Calculated properties

Task: estimate the GFN1-xTB (tight binding) result for anatase (titania) (remark: doubtful).
Answer: orientationally averaged effective hole mass (harmonic average) 1.206 m0
Measurements on TiO2 (I41/amd) find a hole mass of 0.8 m_e (anatase, 298 K).